Computed values

Ti7Bi3 (C2/m) by r²SCAN -> largest sphere-integrated spin magnetic moment 0.92 Bohr magnetons
Cs₃Cu₂NpCl₉ (P-3m1) by r2SCAN+U+rVV10 -> largest sphere-integrated spin magnetic moment 2.91 Bohr magnetons